DFT results

HSE06-D3(BJ)//r²SCAN+rVV10 gives the etch step (*O)3SiH + HF(g) + H2O(g) → (*O)3SiF + H2(g) + H2O(g) (HF replacing H, with H2O as the proton's relay) on α-cristobalite SiO2(101) with 4.9 Si-H per nm² (1.63 nm² cell) (remark: not checked against measurements) a co-adsorption energy of the two reactant molecules (negative if bound) of -0.76 eV, a ΔE (separated reactants → separated products) of -1.32 eV, a ΔE (separated reactants → adsorbed products) of -1.57 eV and an E_des (both gaseous products together) of 0.25 eV.
HSE06-D3(BJ)//r²SCAN+rVV10 gives the etch step (*Si)(*SiH)2SiH + H2O(g) + H2O(g) → (*Si)(*SiH)2Si(OH) + H2(g) + H2O(g) (H2O replacing H, with a second H2O as the proton's relay) on Si(110), with one H on each top Si atom (1.25 nm² cell) (remark: not checked against measurements) a co-adsorption energy of the two reactant molecules (negative if bound) of -0.49 eV, a ΔE (separated reactants → separated products) of -0.48 eV, a ΔE (separated reactants → adsorbed products) of -0.79 eV and an E_des (both gaseous products together) of 0.31 eV.